First-principles data

compound & space group & case & theory & remark & surface energy per unit area [J/m2] \\
\hline
orthorhombic FeSb$_2$(001) surface & Pnnm & 4.7 Å film & DFT-PBEsol & doubtful & 1.12 \\